compound & system & functional & remark & minimum segregation energy over all sites, relative to a substitutional site in bulk Cu (negative if bound) [eV] \\
\hline
Si at the Σ3 symmetric tilt boundary with (111) boundary plane and [1-10] tilt axis in fcc Cu & one solute atom per 0.66 nm² & RPBE & the same calculation in r2SCAN missed its lab check & -0.01 \\